First-principles data

crystal, symmetry, case, theory, remark, result
Nb2CuCS2, P3m1, "(11-20) surface, film thickness 8.3 Å", HSEsol, -, work function 4.7 eV
Cd2HgSe3, Cm, "neutral interstitial Cu, 30-atom simulation cell", HSE, -, theoretical widest gap near the Fermi level 0.703 eV; theoretical gap between filled and empty levels 0.000 eV
Pt3Al, P4/mbm, "Zr dopant on an Al site, site fraction 1/8", r²SCAN, -, substitution energy -1.1 eV
TaNi4Al5, P4/mmm, "(1 1 0) surface, film thickness 6.0 Å", r²SCAN+rVV10, doubtful, density of states within about 0.2 eV of the Fermi level 0.564 states/eV per atom